DFT results

Formula; Space group; Functional; Bulk modulus [GPa]
HgPb4SeTe4; No. 139; SevenNet-l3i5 (machine-learned potential); 29